DFT results

| formula | space group | theory | result |
|---|---|---|---|
| Rb₂InSbTe₄ | P2/m, no. 10 | r2SCAN | average distance from the In site to its 6 nearest neighbors 3.035 angstrom |
| AuGeSiP₃ | Cm, no. 8 | OFR2 | cell volume per atom 19.7 A^3/atom |